Simulation summary

[r2SCAN] fluorine interstitial (F_i) in amorphous In-Zn oxide with In:Zn = 1:5, site-averaged, E_F at the CBM, relative to ½F₂ (remark: a learned potential made the glass; not checked against measurements): E^f (q = -1) = -3.03 eV
[PBEsol] hydroxylated m-ZrO₂(-111) with 2.3 terminal OH, 2.3 bridging OH and 2.3 adsorbed H₂O per nm², band of the bend of OH bonded to two Zr (the higher in wavenumber of 2 such; 3 modes per cell), A_cell = 1.3 nm² (remark: not checked against measurements; rough, from few k-points): per-cell infrared absorption intensity summed over x and y in the surface plane = 310 km/mol
[r2SCAN] amorphous In-Ga-Zn-O (In:Ga:Zn = 5:1:6), 11 O atoms (those within 4 Å of the defect) at interstitial H (charge -1; as H on metal; nearest metals Zn at 1.7 Å, Zn at 1.8 Å, Zn at 2.7 Å, Zn at 3.1 Å and Zn at 3.2 Å) (remark: not checked against measurements; a learned potential made the glass; usually not the lowest form at this charge; without the cell's charged background, about 0.2 eV higher per unit of positive charge): average defect-induced change in the initial-state O 1s binding energy of the same atoms = -0.09 eV
[HSE06 (relaxed in HSE06)] self-trapped holes (a peroxide at charge +2) in amorphous In-Ga oxide (In:Ga = 3:1) (remark: a learned potential made the glass; not checked against measurements, and a related check on crystals missed): standard deviation of the (+2/0) charge transition level across sites at the top of the valence band = 0.12 eV, standard deviation of the (+2/+1) charge transition level across sites at the top of the valence band = 0.27 eV, standard deviation of the (+1/0) charge transition level across sites at the top of the valence band = 0.16 eV, SD of ε(+2/0) − E_VBM over sites at the valence band top = 0.11 eV, SD of ε(+2/+1) − E_VBM over sites at the valence band top = 0.24 eV, SD of ε(+1/0) − E_VBM over sites at the valence band top = 0.19 eV
[optB88-vdW//r²SCAN+rVV10] a-InGaZnO₄ (6.9 OH/nm²), reaction HfCl4 → HfCl3* + Cl* at a full inhibitor layer of butanethiol (bound by BuSH + OH* → C4H9S* + H2O; 5.2 per nm²), slab cell with a surface area of 1.16 nm² (remark: not checked against measurements; a surface atom is drawn up, over an unknown barrier; one patch of a glass that a learned potential made; the slab has a lower form; the top may be a constrained point on the way into the layer): ΔE‡ relative to the separated reactants = 0.70 eV, transition-state destabilization by the inhibitor (positive if raised), inhibited minus uninhibited surface at their respective best sites = 2.40 eV
[ωB97X-D3(BJ)] gaseous SnMe2(CF3)⁻, singlet, anion of: dimethyl(trifluoromethyl)tin: length of the shortest bond between central Sn and ligand C = 2.215 angstrom, largest Sn–C separation between centre and ligand = 2.294 angstrom, smallest ∠(C–Sn–C) = 91 deg, max. bond angle C-Sn-C = 94 deg
[RPBE//rev-vdW-DF2] AlHCl(ads) → AlCl(ads) + H(ads) on Al₃Sc(111) with mixed Al/Sc termination (remark: this method puts whole depositions too far uphill): ΔE_r (each adsorbed species calculated separately) = -0.21 eV
[PBEsol ΔSCF on r²SCAN+rVV10 geometries] clean monoclinic HfO₂(-111) surface, C atom (bonded to H and 2 C; one of 5 alike) of intact adsorbed aniline, coverage 0.76 × 10¹⁴ cm⁻² (remark: not checked against measurements): core-level C 1s binding-energy shift (relative to C bonded to H and 2 C in gaseous aniline, 1.39 and 1.40 Å from its heavy neighbours) = 0.07 eV
[rev-vdW-DF2//r²SCAN+rVV10] bare Ru(0001), reaction HfCp(NMe2)3 → Hf(C5H5)(NMe2)2* + NMe2* (HfCp(NMe2)3 = (cyclopentadienyl)tris(dimethylamido)hafnium) at a full inhibitor layer of butanethiol (bound by BuSH → C4H9S* + ½ H2; 5.7 per nm²), 1.57 nm² cell (remark: not checked against measurements; a surface atom is drawn up, over an unknown barrier; from a constrained structure, not a true saddle; the inhibitors move aside, over an unknown barrier): ΔE‡ relative to the separated reactants = 7.97 eV, barrier height measured from the adsorbed state = 8.57 eV, transition-state destabilization by the inhibitor (positive if raised), inhibited minus uninhibited surface at their respective best sites = 9.75 eV
[r2SCAN] Bi-doped SiGe (F-43m, 2.2×10²⁰ cm⁻³, 0.926% of Ge sites substituted), periodically doped ordered alloy, neutral impurities, r2SCAN cell parameters from before doping (remark: not checked against measurements): average linear lattice strain if the cell were allowed to relax = 0.092 %, Δa/a per unit doping concentration = 4.25 Å3, computed band gap change due to dopant-induced lattice strain alone = 0.004 eV
[r²SCAN+rVV10] native cobalt oxide, modelled as wurtzite CoO(0001) with 5.7 bridging OH/nm², full inhibitor layer of butylphosphonic acid (bound by BuPO3H2 → PC4H10O3* + H*), grafting density 2.8 molecules/nm², 1.40 nm² simulation cell (remark: some protons have moved; the layer with a gap isn't in its best packing): diameter of the largest gap after removing the most weakly bound molecule = 4.4 angstrom
[rev-vdW-DF2] dissociation of adsorbed CH₃CH₂CH₂CH₃ into CH₃CH₂CH₂CH₂* and H* on Si-terminated CoSi₂(111): C-H bond length in the transition state (breaking bond) = 1.47 angstrom, magnitude of the imaginary vibrational wavenumber at the saddle point, slab kept rigid = 1213 cm^-1, net charge on the adsorbate at the saddle point (Bader partitioning) = -0.28 e, zero-point vibrational energy correction to the forward reaction barrier = -0.15 eV
[r2SCAN] regular network Ga-O bond near the interface of a-InGa₃Zn₂O₈ with an a-HfO₂ overlayer, 2.2 Å into the amorphous InGa3Zn2O8 from interface 1, total charge 0, reaction: Ga-O + H2O → Ga-OH + H-O (remark: one path at one site in one model; may include a change elsewhere in the stack; not checked against measurements): initial-state energy relative to the isolated neutral site and gas-phase H₂O = -0.15 eV, transition-state energy, E_TS, with the bare neutral site and H₂O in the gas phase as the energy zero = 0.40 eV, ΔE_FS vs. neutral site + H₂O(g) = -0.14 eV
[LAK on r²SCAN geometries] amorphous In-Ga oxide (In:Ga = 1:1), O atom (bonded to 3 Ga; 2.64 Å from the defect) at an O vacancy (charge +2; the missing O was bonded to 1 In and 2 Ga; nearest metals Ga at 1.8 Å, In at 2.3 Å, Ga at 2.7 Å, Ga at 2.8 Å and In at 3.2 Å) (remark: such values missed their lab check; a learned potential made the glass; includes a lasting rearrangement of the glass): electric quadrupole coupling constant C_Q of the O-17 nucleus = 5.24 MHz
[HSE06] amorphous In-Ga-Zn-O (In:Ga:Zn = 3:2:1) (remark: a learned potential made the glass; this method's gaps are too narrow, to judge by measurements; larger cells give narrower gaps): computed gap with band-tail states included = 2.41 eV
[HSE06] Pd₅Pb₃ (C2/c, No. 15), structure relaxed with r2SCAN, axes chosen so that a > b > c: ρλ (constant λ, from direction-averaged σ) = 17.8 ×10⁻¹⁶ Ω m²